DFT results

HfNiAl (#189), Ag replacing Ni (6-fold site), 1/9 substitution by WC => near-Fermi-level density of states (DOS, window half-width ≈ 0.4 eV) 0.468 states/eV per atom
Cd3ZnSn2O8 (#44) by r2SCAN => theoretical largest spacing between adjacent energy levels near the Fermi level 0.968 eV, theoretical ε(lowest unoccupied) − ε(highest occupied) 0.968 eV
Cu3V2O8 (P21/c) by HSE06 (remark: not the ground state; doubtful) => theoretical largest spacing between adjacent energy levels near the Fermi level 2.585 eV; vs observed: Cu3V2O8 (phase not stated): band gap 2.28 eV (hydrothermal synthesis with PVP)
BaMn2Bi2 (#139), Se replacing Bi, 1/10 substitution by r2SCAN (remark: not the ground state) => ΔE_sub -1.27 eV
SrLa2Sn2 (100) surface (#127), 4.5-Å-thick slab by MACE-MPA-0 (machine-learned potential) => E_surf 0.74 J/m^2
Cr2SnSi3 (#5) by r2SCAN (remark: doubtful: the cell and its end members may not have kept one structure) => alloy formation enthalpy from the Fddd parent compounds CrSi2 and CrSn2 309.9 meV/atom
Al2BAs3 (#119), neutral As-on-B antisite defect, cell size N_atoms = 30 by PBE0 => theoretical ε(lowest unoccupied) − ε(highest occupied) 1.019 eV
Ta2Ge (#62), Si replacing Ge, 1/8 substitution by HISS => near-Fermi-level density of states (DOS, window half-width ≈ 0.4 eV) 0.260 states/eV per atom
Bi2In2Sb2Te9, Cd replacing Bi in a sheet, 1/4 substitution by PBEsol (remark: doubtful) => work function φ 5.16 eV
Ti2Si (I4/mcm), Zn substituting for Si, 1 in 8 by HSE06 => near-Fermi-level density of states (DOS, window half-width ≈ 0.4 eV) 0.459 states/eV per atom
CaAsSe3 (#1), C replacing As (site 1 of 2), 1/6 substitution by LDA => cell spin magnetic moment 0.998 μB, max. atomic spin moment m_s 0.327 μB
WCr (110) surface (#221), 6.4-Å-thick slab by HSE06 => near-Fermi-level density of states (DOS, window half-width ≈ 0.2 eV) 0.692 states/eV per atom